Simulation summary

GGA-PBEsol gives the band of the Si-N stretch of NH2 bonded to Si (one mode per cell) at the reacting site before the step N-Hf(NH2)(NMe2)2* + NH3 → N-Hf(NH2)2(NMe2)* + HNMe2 (earlier: Hf(NMe2)4 binds at N-H and loses NMe2 as HNMe2, then NH3 replaces the grafted group's NMe2 with NH2, releasing HNMe2) on β-Si3N4(0001) functionalized with NH2 at 6.0/nm² and NH at 6.0/nm² (cell area 1.5 nm²) (remark: not checked against measurements; rough, from few k-points) an integrated IR absorption intensity per cell, summed over both in-plane polarisations of 140 km/mol.
HSE gives the Li–Zn complex (Li_i–Zn_Si) in diamond cubic Si (charge 0, spin 1/2, about C1 symmetry, nucleus: Si with 3 Si at 2.33 to 2.37 Å, 1 Zn at 2.50 Å and 1 Li at 2.68 Å, with the most spin) (remark: probably depends on the cell's size; the isotropic part lacks core polarization) a ²⁹Si principal hyperfine coupling constant (smallest in magnitude) of -46.7 MHz, a ²⁹Si principal hyperfine coupling constant (intermediate in magnitude) of -47.7 MHz and a ²⁹Si HF tensor principal value Aii (largest in magnitude) of -126 MHz.
PBEsol ΔSCF on r2SCAN+rVV10 geometries predicts that an O atom (bonded to O and 2 Ti of the surface) of adsorbed atomic O on clean anatase TiO2(101) (at a coverage of 0.86/nm²) has an EB(O 1s) (adsorbate-free surface E_vac = 0, calibrated to one experimental line) of 538.20 eV and an O 1s core-level shift with respect to the substrate line of 2.53 eV.
r²SCAN predicts that interstitial Pd (Pd_i) diffusion in cubic ZrC [No. 225] (remark: not checked against measurements) has an Em (3D) of 2.00 eV, a formation energy of the highest transition state for Pd migration, referenced to bulk Pd of 7.92 eV, a true interstitial energy above the ground-state configuration on a host lattice site of 1.41 eV and an interstitial migration energy Em along a path that never takes a substitutional site of 0.59 eV.
HSE06-D3(BJ)//r2SCAN+rVV10 gives the ligand transfer F* + AlCl3 → Cl* + AlFCl2, which hands Cl to the added Al atom (originally bonded to 5 F) on α-AlF3(01-12) with one added AlF3 unit (1.92 nm² cell) (remark: r2SCAN+rVV10 missed its lab check on barriers; a higher saddle may lie on the way; a lower path may exist; a more strongly bound state lies off this path; the barrier may be largely the molecule's release from another site) an overall barrier including desorption (largest rise from any state to a later one) of 2.50 eV.
PBEsol ΔSCF on r2SCAN+rVV10 geometries predicts that an O atom (bonded to C, and to Al of the surface; O-C 1.24 Å, O-surface Al 1.95 Å) of intact adsorbed dicobalt hexacarbonyl tert-butylacetylene on bare, unpassivated (0001) surface of the α polymorph of Al2O3 (at a coverage of 0.73/nm²) (remark: not checked against measurements; a bond of the surface opens; less sure, as electrons probably drifted into a level that the hole pulls down) has a core-level O 1s binding-energy shift (relative to O bonded to C in gaseous CCTBA) of -1.77 eV.
GGA-PBEsol predicts that random substitution of iridium by chlorine in cubic Ir [No. 225] (2.9 for every 100 atomic sites of the perfect crystal) has a root-mean-square displacement of atoms from their ideal lattice positions of 0.10 Å and a maximum principal strain across cells, referenced to the volume-matched perfect crystal, with an uncertainty of up to 2 percentage points of 0.1 %.
r²SCAN gives rutile GeO2:Mo (P42/mnm) with Mo_Ge on 2.08% of Ge sites, 7.5×10²⁰ cm⁻³ (non-SOC calculation, ordered array of neutral impurities, host at its undoped r2SCAN lattice constants) (remark: not checked against measurements) a band centre of the lowest spin-minority Mo d band within the conduction band, measured from the valence band maximum of 3.57 eV, a lowest minority-spin conduction-band Mo d level, bottom relative to E_VBM of 3.44 eV, a top of the lowest minority-spin Mo d level in the conduction band above the valence band edge of 3.67 eV, a fractional occupation of the lowest minority-spin Mo d level in the CB of 0.0 % and a PDOS weight on Mo of the lowest minority-spin Mo-d conduction-band level of 78 %.
DD-PBE0 on HSE06 geometries predicts that In on Hf's site next to Lu on Hf's site in monoclinic HfO2 [P21/c] (charge -1, spin 1/2, about C1 symmetry) (remark: this charge is never the stable one) has a net spin magnetization summed over all Hf sites of -0.02 electrons, a net spin magnetization summed over all In sites of 0.00 electrons, a net spin magnetization summed over all Lu sites of 0.00 electrons and a net spin magnetization summed over all O sites of 1.02 electrons.
HSE gives a near-interface H interstitial at Si3N4 on GaN(1-100) (amorphous Si3N4 layer, 4.6 Å away from interface 2, bonded to 1 nitrogen when the charge is +1 and to 1 silicon when it is -1) (remark: one site in one model; one charge is only metastable; this method missed its lab check) a +1/0 CTL relative to the GaN VBM of 6.10 eV, an E_CBM(GaN) − ε(+1/0) of -2.89 eV, a defect level (+1/0) above EV of a-Si3N4 of 5.17 eV, a separation between the amorphous Si3N4 conduction-band edge and the +1/0 trap level, EC − Et of -0.73 eV, a +1/-1 CTL relative to the GaN VBM of 3.85 eV and an E_CBM(GaN) − ε(+1/-1) of -0.64 eV.
B3LYP-D4/C-PCM gives oxidation by aqueous HO2⁻ of the Si–H bond in silicon modeled as a Si(SiH3)3–H cluster (1 further explicit water, etchant at 1 mol/L, multistep oxidation) (remark: this method missed its lab check; with so few waters the barrier may be far off) a Gibbs free energy rise ΔG (25 °C, between the two barrier-defining points of ωB97M-V) of 75.1 kJ mol⁻¹.
r2SCAN+rVV10 with HSE06 band edges gives a Nb dopant on an As site in α-As2Te3 [No. 12] (4i lattice site bonded to 6 Te, mean bond length 2.87 Å, best-case growth environment, elemental-referenced chemical potentials of -1.89 eV (Nb) and -0.01 eV (As)) (remark: not checked against measurements) a formation energy at the VBM for charge state +2 of 0.33 eV, a formation energy at the VBM for charge state +1 of 0.69 eV and a formation energy (EF = Eg/2) of 1.08 eV.
PBEsol on r2SCAN geometries predicts that Ni solute in hexagonal VN [No. 187] (Δμi ≤ 0 and vacancy E_f ≥ 0 as the only bounds on the rich limits, no limits from other compounds) (remark: the same calculation in r2SCAN missed its lab check) has an activation energy for V-vacancy-mediated diffusion at equilibrium under V-rich conditions, referenced to the most stable site of 6.82 eV and an activation energy for V-vacancy-mediated diffusion at equilibrium under N-rich conditions, referenced to the most stable site of 4.06 eV.
HSE predicts that Sn on Si's site next to a vacancy of Si in alpha-quartz SiO2 [P3221] (net spin 0 μB at charge 0 and 1 μB at charge -1) (remark: a lower electronic state was found; the same atoms are lower as another defect; such energies were too low in their lab check) has a vertical emission energy for recombination of a conduction band electron with the defect in charge state 0 of 1.72 eV, a vertical photoionisation energy for electron release from charge state -1 of 7.35 eV, a photon energy of vertical emission on hole capture at charge -1, if radiative of 0.47 eV and a vertical photoionisation energy for hole release from charge state 0 of 6.11 eV.
HSE06 on r2SCAN geometries predicts that an O atom (bonded to 4 In; 1.87 Å from the defect) at interstitial H (charge +1; as a hydroxyl; nearest metals In at 2.6 Å, Ga at 2.6 Å, Ga at 2.7 Å, In at 2.9 Å and In at 2.9 Å) in amorphous In-Ga oxide (In:Ga = 3:1) (remark: such values missed their lab check; a learned potential made the glass; the sign means little, as η is near 1) has a ¹⁷O quadrupole coupling C_Q (eQV_zz/h) of 5.03 MHz.
r2SCAN+rVV10 predicts that the reaction SiH3(g) + Cl* → SiH3Cl(g) (abstraction by a radical) at a surface Sn atom next to Ge on (2×1) phase of Cl-covered Ge(001) (2.56 nm² surface cell) has a ZPE(separated products) − ZPE(separated reactants) of 0.10 eV.
r2SCAN+rVV10 gives an F atom (in F5W; bonded to W, and to Zn of the surface) of the adsorbed product of the step WF6 → WF5* + F* on clean wurtzite ZnO(10-10) (at a coverage of 0.75/nm²) (remark: the product may have lower forms) a F-W bond distance of 1.95 Å, a fluorine–zinc bond distance to the surface of 2.09 Å and a height along the surface normal, measured from the adsorbate-free slab's topmost heavy atom of 1.7 Å.
r²SCAN gives H trapped at a vacancy of Mo in MoSi2 [I4/mmm] (H next to 1 Si) (remark: rough, from a coarse k-mesh) a V_rel of 0.0 Å3.
PBE0-D3(BJ)//ωB97X-D3(BJ) gives the gas-phase dissociative ionization e⁻ + Ti(NMe2)3(OSiH3) → Ti(NMe2)2(OSiH3) + NMe2⁺ (rearranged) + 2 e⁻ (remark: not checked against measurements) a thermochemical threshold at 0 K of 9.09 eV.
rev-vdW-DF2 predicts that P_Ru in Ru(10-11) (site depth 4.4 Å) (remark: this method missed its lab check on pure metals) has an E_form(P_Ru) with respect to PH3(g) − 3/2 H2(g) and solid Ru of 0.20 eV.
r2SCAN molecular dynamics predicts that the recoil ejection of O from the surface of restructured bare β-Ga2O3(010) surface (one trajectory, outermost O atom with 2 O-Ga bonds to the surface given 9.37 eV at 25° from the outward surface normal, random unshadowed azimuth, cell area 1.37 nm², T = 0 K) has a rise in potential energy 73.08 fs into the simulation of 6.76 eV.
HSE06-D3(BJ)//r2SCAN+rVV10 gives the etch step *GaF + *NH + HF(g) + H2O(g) → *GaF-F + *NH-H + H2O(g) (HF splitting its H-F bond over GaF and NH, with H2O as the proton's relay) on GaN(10-10), with one F on each top Ga and one H on each top N (0.99 nm² cell) (remark: not checked against measurements; a higher saddle may lie on the way; the saddle covers only a later part of the step; the saddle covers only part of the step) a ΔE‡_rev (adsorbed products → TS) of 0.45 eV.
r2SCAN+rVV10 gives the reaction Si-C + HCl → Si-Cl + H-C of one molecule with one Si-C bond in SiOCN glass (H atomic fraction 11%, model stoichiometry Si40O40N18C10H14) (at one 2.03 Å bond picked for a low transition state, with the attacked Si bonded to 1 O, 1 N and 2 C, and the leaving C to 4 Si at angles of 99°, 115° and 116° to the bond, with the molecule beside it, before it reacts) (remark: the glass is a bond-switching model) a Bader charge on the attacked Si atom of 2.93 e, a partial charge (Bader) on the leaving C of -2.69 e, a Bader charge on the Cl atom of the molecule of -0.40 e and a net Bader charge on the transferring H of 0.38 e.
rev-vdW-DF2 gives the NH2NH adsorbate on Rh(211) precovered with acetylacetonate (acac) at an areal density of 1.7 nm⁻² (1.78 nm² cell, acac: acetylacetonate) (remark: this method missed its lab check on clean surfaces; the clean surface was searched harder than the layer; the clean surface's cell may differ in width) a change in adsorbate binding energy from the clean surface (positive = weakened, negative = strengthened) of 0.16 eV.